In6Se7 (#11)
functional: SevenNet-0 (machine-learned potential)
lowest optical phonon at the zone centre (negative if imaginary): -28.09 cm⁻¹

BaCO3 (R3m)
functional: GGA-PBE
lowest optical phonon at the zone centre (negative if imaginary): 125.6 cm⁻¹

barium disulfide (#15), +3% (001) biaxial strain
functional: GGA-PBEsol
lowest optical phonon at the zone centre (negative if imaginary): 69.29 cm⁻¹
mean electronic relative permittivity: 5.240
long-wavelength refractive index (mean over directions): 2.289

In2AlP2As (#156)
functional: GGA-PBEsol
lowest optical phonon at the zone centre (negative if imaginary): 44.29 cm⁻¹

GeSi3 (P3m1), +1% biaxial strain in the (10-10) plane
functional: PET-OMat-S (machine-learned potential)
lowest optical phonon at the zone centre (negative if imaginary): 93.73 cm⁻¹

Cd2Hg5Se7 (#160)
functional: PET-MAD-S 1.6 (machine-learned potential)
lowest optical phonon at the zone centre (negative if imaginary): 14.12 cm⁻¹

cadmium metaarsenate (#162)
functional: PET-OMat-S (machine-learned potential)
lowest optical phonon at the zone centre (negative if imaginary): 123.5 cm⁻¹

zincblende gallium bismuthide, (110) biaxial strain, ε∥ = -3%, ε⊥ = 0
functional: RPBE
lowest optical phonon at the zone centre (negative if imaginary): 180.8 cm⁻¹

InGaSb2 (#156), -1% (0001) biaxial strain
functional: CHGNet 0.3.0 (machine-learned potential)
lowest optical phonon at the zone centre (negative if imaginary): 22.57 cm⁻¹

MgPbS2 (#59), uniaxial strain ∥ [100]: +1%
functional: GGA-PBEsol
lowest optical phonon at the zone centre (negative if imaginary): -71.71 cm⁻¹
mean electronic relative permittivity: 9.605
long-wavelength refractive index (mean over directions): 3.099

Ti4Mo2BN (#164)
functional: PET-OMat-S (machine-learned potential)
lowest optical phonon at the zone centre (negative if imaginary): -72.49 cm⁻¹

GaAlNAs (#156), +1% (0001) biaxial strain
functional: SevenNet-0 (machine-learned potential)
lowest optical phonon at the zone centre (negative if imaginary): 88.78 cm⁻¹

Mn6PbGaC2 (P4/mmm)
functional: SevenNet-0 (machine-learned potential)
lowest optical phonon at the zone centre (negative if imaginary): -38.59 cm⁻¹

SnSi5Ge6 (#5), -1% (010) biaxial strain
functional: PET-MAD-S 1.6 (machine-learned potential)
lowest optical phonon at the zone centre (negative if imaginary): 77.48 cm⁻¹

tin dioxide (#141), constrained to the TiO2 lattice
functional: LDA
lowest optical phonon at the zone centre (negative if imaginary): 78.12 cm⁻¹

LiBaP (#187)
functional: GGA-PBEsol
lowest optical phonon at the zone centre (negative if imaginary): 107.3 cm⁻¹

HfZrO4 (Cmmm), +6.75% shear strain between [100] and [010]
functional: GGA-PBE
lowest optical phonon at the zone centre (negative if imaginary): 106.7 cm⁻¹
mean electronic relative permittivity: 4.879
long-wavelength refractive index (mean over directions): 2.209

Sb2Se2Te (R3m)
functional: PET-MAD-S 1.6+D3(BJ) (machine-learned potential)
lowest optical phonon at the zone centre (negative if imaginary): 47.77 cm⁻¹

Ga2PSb (#166)
functional: LDA
lowest optical phonon at the zone centre (negative if imaginary): 73.08 cm⁻¹

CuAu-ordered Ga2SbAs
functional: AM05
lowest optical phonon at the zone centre (negative if imaginary): 60.58 cm⁻¹

Al2PSb (#166)
functional: LDA
lowest optical phonon at the zone centre (negative if imaginary): 112.2 cm⁻¹

tin antimonide (#191), under an applied pressure of 1.5 GPa
functional: r²SCAN
lowest optical phonon at the zone centre (negative if imaginary): 31.14 cm⁻¹

SiGe (#11), -2.4% (001) biaxial strain
functional: Tersoff (force field)
lowest optical phonon at the zone centre (negative if imaginary): 126.0 cm⁻¹

Ti2N2O (#36)
functional: MACE-MPA-0 (machine-learned potential)
lowest optical phonon at the zone centre (negative if imaginary): 80.33 cm⁻¹

TiCo2Al (#123)
functional: MACE-MPA-0 (machine-learned potential)
lowest optical phonon at the zone centre (negative if imaginary): 181.9 cm⁻¹

GeSi2O6 (#21)
functional: PET-MAD-S 1.6+D3(BJ) (machine-learned potential)
lowest optical phonon at the zone centre (negative if imaginary): -102.2 cm⁻¹

AlGa3P4 (#215)
functional: GGA-PBEsol
lowest optical phonon at the zone centre (negative if imaginary): 97.08 cm⁻¹

AlSn (#194), constrained to the GaSn lattice
functional: WC
lowest optical phonon at the zone centre (negative if imaginary): 90.87 cm⁻¹

Sr2SnTiO6 (#25)
functional: SevenNet-l3i5 (machine-learned potential)
lowest optical phonon at the zone centre (negative if imaginary): -141.0 cm⁻¹

CdI2-type hafnium diselenide, +1% (0001) biaxial strain
functional: PET-OMat-S+D3(BJ) (machine-learned potential)
lowest optical phonon at the zone centre (negative if imaginary): 87.60 cm⁻¹

PbCdSeTe (#160)
functional: r²SCAN
lowest optical phonon at the zone centre (negative if imaginary): 46.49 cm⁻¹

InGa2P2Sb (#119), constrained to the InGa2As2Sb lattice
functional: PET-OMat-S (machine-learned potential)
lowest optical phonon at the zone centre (negative if imaginary): 64.54 cm⁻¹